Compound; Method; Remark; Result
isolated Rh adatom at an Ru-alloyed A-type step edge on Rh(111) (Ru in alternate edge sites); DFT-PBEsol; "the same calculation in r2SCAN+rVV10 missed its lab check on metal adatoms; the added element's arrangement is assumed"; adatom adsorption energy at the lower step edge, referenced to the isolated atom (negative if bound) -6.445 eV
elementary step SiBrN(CH3)2* → SiN(CH3)2* + Br* on Si-terminated MoSi2(10-11) (hexagonal phase); r²SCAN+rVV10//rev-vdW-DF2; "not checked against measurements; the surface itself rearranges"; reaction energy with each species adsorbed separately -0.44 eV